Relaxed structures from a DFT study of the gas-phase abstraction MoHCp(CO)3 + Cl → MoCp(CO)3 + HCl

They can include metastable forms and fragments. Learned potentials proposed many of the starting structures.

The reactants' complex (8 C, 1 Cl, 6 H, 1 Mo and 3 O atoms, doublet), relaxed in ωB97X-D3(BJ):
19
pbc="F F F"
Mo 0.011 -0.165 -0.621
C 1.155 0.09 1.456
H 2.207 -0.176 1.561
C 0.653 1.393 1.208
H 1.248 2.274 0.987
C -0.759 1.292 1.104
H -1.439 2.117 0.89
C -1.145 -0.047 1.422
H -2.165 -0.419 1.506
C 0.048 -0.797 1.642
H 0.106 -1.847 1.925
C 1.716 -1.022 -1.332
O 2.669 -1.503 -1.716
C -1.233 0.843 -1.88
O -1.933 1.409 -2.571
C -1.015 -1.833 -0.768
O -1.614 -2.809 -0.852
H 0.025 -0.621 -2.255
Cl 1.466 1.82 -1.707
